First-principles data

r2SCAN gives Ti2RhPdGa2 in P-6m2, No. 187 a width of hyperbolic range of 0.00 eV and a mean interband ε2 from 800 to 2500 nm of 41.
r²SCAN+rVV10 gives NH4Br in P-43m a bulk over shear modulus of 1.81, a longitudinal sound speed of 4.04 km/s, a transverse sound speed of 2.28 km/s, a mean sound speed of 2.54 km/s, a Debye temperature of 344 K and a minimum lattice thermal conductivity of 0.99 W/(m K). In the lab, NH4Br (solid, Pm-3m) shows a Debye temperature of 193 K (from elastic constants, counted per ion, not per atom).
r²SCAN+U predicts that AgFe(SO4)2 in C2/m has a magnetic moment of 0.00 μB per atom.
r²SCAN+U gives NiMn4O8 in C2/m a plasma frequency of 1.91 eV, a rms Fermi velocity of 2.17 ×10⁵ m/s, a resistivity times mean free path of 34.7 ×10⁻¹⁶ Ω m², a lowest plasma frequency of 1.51 eV, a highest plasma frequency of 2.42 eV and a resistivity times mean free path along best axis of 22.4 ×10⁻¹⁶ Ω m².
r2SCAN gives cubic Cu2O(SeO3) an electron density of states mass of 18 m_e, an effective density of conduction states at 300 K of 2e+21 per cm³, a distance to the next conduction band of its spin of 0.00 eV, a distance to the conduction bottom of the other spin of 0.06 eV, a hole mass of 15 m_e and a hole density of states mass of 13 m_e.
r2SCAN predicts that Sc3MgRh2 in P4/mmm, No. 123 has a states at the Fermi level of 0.50 per eV per atom.
r2SCAN gives Mg3Pd2In in P4/mmm a shear modulus of 25.9 GPa, a Young's modulus of 69.5 GPa, a Poisson ratio of 0.34, a density of 6.19 g/cm³, a hydrostatic bulk modulus of 72.4 GPa and a universal anisotropy index of 2.4.
r2SCAN predicts that Y2Co3Al14 in P63/mmc has a bulk modulus of 117 GPa.